Simulation summary

- Al2Ca3Ge2 [Immm]: r2SCAN meta-GGA net magnetic moment 0.00 μB/atom
- L12 AuPd3: r2SCAN meta-GGA (remark: the magnetic order is undecided) net magnetic moment 0.19 μB/atom
- MgNiGe2O6 [R3]: HSE06 hybrid DFT net magnetic moment 0.00 μB/atom
- B3CNb3 [Cmcm]: r2SCAN meta-GGA net magnetic moment 0.00 μB/atom
- CuS2 [Pnnm]: r²SCAN+rVV10 net magnetic moment 0.00 μB/atom
- AuO3Y [Pbcm]: r2SCAN meta-GGA net magnetic moment 0.00 μB/atom
- B2Ca3O6 [R-3c]: r²SCAN0 net magnetic moment 0.00 μB/atom
- CaIr2O6 [P-31m]: r2SCAN meta-GGA (remark: the magnetic order is undecided) net magnetic moment 0.00 μB/atom
- Ag2GeS4Sr [I-42m]: HSE06 hybrid DFT net magnetic moment 0.00 μB/atom
- Br5Cs2In [I4mm]: r²SCAN+rVV10 net magnetic moment 0.00 μB/atom
- Ni4Pr3Si4 [Immm]: revTPSS (remark: 4f moments left out) net magnetic moment 0.00 μB/atom
- C3Nb2Zr2 [P4/mmm]: r2SCAN meta-GGA net magnetic moment 0.00 μB/atom